compound  symmetry  case  theory  remark  result
La5Co2Ge  Fmmm  neutral vacant La site (14-fold site), 32-atom cell, from the pure elements  hybrid DFT (HSE06)  doubtful: it includes the strain energy of another functional's geometry  E_f 0.31 eV
titanium(II) sulfide (TiS)  I4_1md  Bi at the Ti position, 1 in 18  DFT (r2SCAN)  -  a 3.276 Å; cell parameter along the c axis 11.46 Å; average bond length at the dopant site (6 nearest neighbors) 2.712 Å; relative change in mean atomic volume 3.949 %